ωB97M(2) with measured sublimation enthalpies and rev-vdW-DF2's formation energy of the solid predicts that the reaction Cu(acac)2(g) + 6 Al(CH3)2Cl(g) → CuAl(s) + 2 Al(acac)(CH3)2(g) + 3 Al(CH3)Cl2(g) + 5 CH3(g) (acac: acetylacetonate) (remark: the same calculation in ωB97M-V missed its lab check) has an enthalpy change of the reaction at 298 K of 3.69 eV. r²SCAN on r²SCAN+rVV10 geometries predicts that a T-phase (P42/nmc) ZrO2 (101) film with 6 layers of metal ions and vacuum on both sides (indexed on a 3.6 × 3.6 × 5.2 Å cell, with 2 H2O taken up on each face, doped with 1 Si for Zr per 45 Å² cell, dopants in the outermost cation layer) (remark: the same calculation in r2SCAN+rVV10 missed its lab check) has an E_seg(Si) relative to a mid-film site (negative means segregation is preferred) of -0.637 eV per Si. RPBE predicts that boundary diffusion of Nb in hcp Ru along the (11-22)[1-100] symmetric tilt boundary (remark: the same calculation in r2SCAN missed its lab check) has a ΔE_seg (reference: most stable solute site in bulk Ru, negative = segregation favored) of -0.32 eV. DFT (r2SCAN) predicts that an O atom (bonded to 1 Ga and 2 Zn; 3.86 Å from the defect) at interstitial H (charge +1; as a hydroxyl; nearest metals Ga at 2.3 Å, Zn at 2.4 Å, Zn at 2.5 Å, Ga at 2.7 Å and Ga at 2.8 Å) in amorphous gallium zinc oxide with an atomic Ga:Zn ratio of 1:1 (remark: such values missed their lab check; a learned potential made the glass) has a nuclear quadrupole coupling constant C_Q of ¹⁷O of 5.01 MHz and a quadrupolar asymmetry of 0.56. HSE06 ΔSCF on r²SCAN+rVV10 geometries gives a C atom (in CHO2; bonded to H and 2 O) of reacted HCOOH (split into CHO2 (on Hf) and H (on N)) on aminated monoclinic HfO2(001), with 3.8 bridging NH2 and 3.8 bridging OH per nm² (coverage 0.95 per nm²) (remark: not checked against measurements; the surface is metastable, as it has a lower form; other products may be lower; less sure, as electrons probably drifted into a level that the hole pulls down) a C 1s core-level shift relative to C bonded to H and 2 O in gas-phase HCOOH of -2.01 eV. CCSD(T)//ωB97X-D3(BJ) predicts that the gas-phase dissociative ionization e⁻ + In(NHMe)3 → In(NHMe)2⁺ + NHMe + 2 e⁻ (remark: not checked against measurements) has a thermochemical threshold at 0 K of 9.20 eV. hybrid DFT (HSE06) gives Pt on In's site in zinc-blende InP in F-43m (charge +1, spin 1, about Cs symmetry) (remark: the ground state is unsure) a total net spin on indium atoms of 0.26 electrons, a total net spin on phosphorus atoms of 1.15 electrons and a total net spin on platinum atoms of 0.60 electrons. RPBE gives Cu adatom at a close-packed Pt(100) step an E_step − E_terrace (adatom at the lower step edge) of -0.077 eV. r²SCAN with half a core hole predicts that an O atom (neighbours Ga at 1.90 Å (which has 5 O), In at 2.16 Å (5 O), In at 2.17 Å (6 O); 3.92 Å from the defect) at an O vacancy (charge 0; the missing O was bonded to 1 In and 2 Ga; nearest metals Ga at 1.4 Å, Ga at 1.7 Å, In at 2.3 Å, Ga at 3.5 Å and Zn at 3.6 Å) in amorphous In-Ga-Zn oxide (In:Ga:Zn = 2:3:1) (1 eV broadening, energy scale calibrated to ZnO's measured peak) (remark: not checked against measurements; a learned potential made the glass) has a X-ray absorption cross-section σ at O K-edge peak 1 of 3 of 1.25 Mb, an O K-edge XANES peak height (absolute cross section, 2nd of 3 peaks) of 0.88 Mb and a σ_abs at the 3rd of 3 O K-edge peaks of 0.66 Mb. hybrid DFT (HSE06) predicts that a Na_Al center in α-Al2O3 (charge 0, spin 1, about C1 symmetry, nucleus: Na with 6 O at 2.04 to 2.24 Å, part of the defect, 2.1 Å from the atom with the most spin) has a ²³Na NQCC of -5.73 MHz, a η_EFG of 0.29, a local spin population from Voronoi analysis of 0.026 electrons, a s contribution to the site's PAW-sphere spin magnetisation of 0.002 electrons and a net p-electron spin within the atom's projector augmented-wave sphere of 0.010 electrons. r²SCAN+rVV10 gives a shorted capacitor of polar (Pca21) ZrO2 (001) between Mo(110) electrodes (8 cation planes thick, bcc Mo strained to fit the film, abrupt single-domain model, polarization counted from cubic fluorite, with 1/2 O removed for each outermost cation at its top interface, polarized toward the top interface, planes counted from the interface that the polarization points away from) (remark: not checked against measurements) a LDOS at EF (cation plane 1) of 0.10 per eV per cation, a LDOS at EF (cation plane 2) of 0.0065 per eV per cation, a LDOS at EF (cation plane 3) of 0.00035 per eV per cation, a LDOS at EF (cation plane 4) of 4.6e-05 per eV per cation, a LDOS at EF (cation plane 5) of 0.00013 per eV per cation and a LDOS at EF (cation plane 6) of 0.0020 per eV per cation. transition-state theory on HSE06-D3(BJ)//r²SCAN+rVV10 with a ωB97M-V cluster correction gives the etch step (*O)SiF3 + Cl(g) → *O• + SiClF3(g) (Cl• breaking the last Si-O back bond, from the Si side; once the site has reacted with 2 HF) on α-cristobalite SiO2(101) slab with a surface concentration of 4.9 F atoms per nm² (1.63 nm² cell) (remark: r2SCAN+rVV10 missed its lab check on barriers; semilocal DFT tends to lower or remove radicals' barriers) a log10 k_ads→TS (s⁻¹) at 25 °C, adsorbed state as reactant of -16.5 and a log10 k_ads→TS (s⁻¹) at 250 °C, adsorbed state as reactant of -3.9. DFT-PBEsol gives a 3-atom Re cluster on bare β-Mo2N(001) (lowest form found, unreacted with the surface) (remark: the same calculation in r2SCAN+rVV10 missed its lab check; rests on an intact structure that is metastable against reacting with the surface) an energy per atom to break the cluster up completely into isolated adatoms on the surface of 0.66 eV, an energy to remove one atom from the cluster as an isolated adatom of 1.43 eV, an energy per atom relative to the bulk metal of 2.10 eV and an Eb = (E_slab + n E_atom − E_cluster/slab)/n of 6.69 eV. ωB97M-V/C-PCM//B3LYP-D4 predicts that B–N bond cleavage in B(NH2)2–NHB(NH2)2 (cluster model of BN) by aqueous H3PO4 (3 further explicit waters, etchant at 1 mol/L, associative path) (remark: this method missed its lab check; the change with temperature is unreliable; probably overstates the barrier, as another protonated group would leave first) has a log10 of the Eyring rate constant per bond (s⁻¹) at 80 °C and 1 M etchant of 6.5 and a log10 of the Eyring rate constant per bond (s⁻¹) at 160 °C and 1 M etchant of 5.5. DFT-PBEsol gives C on S's site next to a vacancy of S in 2H-WS2 in P63/mmc (2H polytype, at the measured lattice, charge -1, Cs but nearly C3v symmetry, local vibrational mode: the highest of 3) an ω_harm of 764 1/cm. LC-ωPBE-D3(BJ)/SMD//B3LYP-D4 gives the aqueous cleavage of the Si-Si bond of Si(OH)3-SiH2CH3 (a cluster model of carbon-doped silicon) by HF (3 further explicit waters, etchant at 1 mol/L, associative path) (remark: this method missed its lab check) an effective activation Gibbs energy at 25 °C (maximum rise above the lowest preceding minimum, reactants included) of 121.5 kJ/mol and a log10 of the Eyring rate constant per bond (s⁻¹) at 25 °C and 1 M etchant of -8.5.